Simulation summary

r2SCAN+rVV10 gives Be4P2Te in P42/nmc a dω/dP of the highest-frequency Γ-point mode of 6.62 cm⁻¹ per GPa, a −∂ln ω/∂ln V of the highest-frequency phonon at Γ of 0.88, a pressure derivative of the highest Raman-active phonon frequency of 7.63 cm⁻¹ per GPa, a γ_min for Γ-point modes with ω > 50 cm⁻¹ of -2.37, a bulk modulus from hydrostatic compression of 83 GPa and a maximum zone-center phonon frequency without the nonanalytic correction of 621 cm-1.